compound; symmetry; theory; result
TiPdPt6; P4/mmm, No. 123; r2SCAN meta-GGA; "single-crystal elastic constant C11 385 GPa; single-crystal elastic constant C12 162 GPa; single-crystal elastic constant C13 211 GPa; single-crystal elastic constant C33 351 GPa; single-crystal elastic constant C44 113 GPa; single-crystal elastic constant C66 72.5 GPa"
La4Bi3Se; P2/c, No. 13; r2SCAN+rVV10; "single-crystal elastic constant C44 48.4 GPa; single-crystal elastic constant C55 48.7 GPa; single-crystal elastic constant C66 34.3 GPa; single-crystal elastic constant C15 -20.8 GPa; single-crystal elastic constant C25 20.1 GPa; single-crystal elastic constant C35 0.1 GPa"
Y3Au2Zn9; Immm, No. 71; r2SCAN meta-GGA; "single-crystal elastic constant C11 162 GPa; single-crystal elastic constant C12 77.0 GPa; single-crystal elastic constant C13 49.2 GPa; single-crystal elastic constant C22 120 GPa; single-crystal elastic constant C23 71.3 GPa; single-crystal elastic constant C33 172 GPa"
Hf3Nb2B6; Cmmm, No. 65; r2SCAN meta-GGA; "single-crystal elastic constant C44 215 GPa; single-crystal elastic constant C55 245 GPa; single-crystal elastic constant C66 207 GPa"
Ba8Rh3O; R-3m; r2SCAN+rVV10; "single-crystal elastic constant C11 36.8 GPa; single-crystal elastic constant C12 14.4 GPa; single-crystal elastic constant C13 7.0 GPa; single-crystal elastic constant C33 16.7 GPa; single-crystal elastic constant C44 2.3 GPa; single-crystal elastic constant C14 1.6 GPa"
NaBS2O8; P2/c, No. 13; r2SCAN meta-GGA; "single-crystal elastic constant C44 18.6 GPa; single-crystal elastic constant C55 22.8 GPa; single-crystal elastic constant C66 13.6 GPa; single-crystal elastic constant C15 -3.6 GPa; single-crystal elastic constant C25 5.6 GPa; single-crystal elastic constant C35 -27.3 GPa"
BaZnMnTe3; Cmcm, No. 63; r2SCAN+rVV10; "single-crystal elastic constant C11 80.1 GPa; single-crystal elastic constant C12 27.1 GPa; single-crystal elastic constant C13 20.7 GPa; single-crystal elastic constant C22 54.5 GPa; single-crystal elastic constant C23 21.7 GPa; single-crystal elastic constant C33 60.2 GPa"
CaNbIr; P4/nmm, No. 129; r2SCAN meta-GGA; "single-crystal elastic constant C11 172 GPa; single-crystal elastic constant C12 83.0 GPa; single-crystal elastic constant C13 59.9 GPa; single-crystal elastic constant C33 94.7 GPa; single-crystal elastic constant C44 28.7 GPa; single-crystal elastic constant C66 45.8 GPa"
CoVSe4; Cm, No. 8; r2SCAN+rVV10; "single-crystal elastic constant C11 45.0 GPa; single-crystal elastic constant C12 27.5 GPa; single-crystal elastic constant C13 32.5 GPa; single-crystal elastic constant C22 151 GPa; single-crystal elastic constant C23 35.4 GPa; single-crystal elastic constant C33 127 GPa"
BaCaRu2O8; R-3, No. 148; r2SCAN meta-GGA; "single-crystal elastic constant C11 78.4 GPa; single-crystal elastic constant C12 40.0 GPa; single-crystal elastic constant C13 36.9 GPa; single-crystal elastic constant C33 54.8 GPa; single-crystal elastic constant C44 30.8 GPa; single-crystal elastic constant C14 11.6 GPa"
CsSbO2; C2/c; r2SCAN meta-GGA; "single-crystal elastic constant C44 15.3 GPa; single-crystal elastic constant C55 29.2 GPa; single-crystal elastic constant C66 8.8 GPa; single-crystal elastic constant C15 -1.9 GPa; single-crystal elastic constant C25 1.5 GPa; single-crystal elastic constant C35 -14.1 GPa"
SrBi(BF4)F6; P21/c; r2SCAN meta-GGA; single-crystal elastic constant C46 -0.5 GPa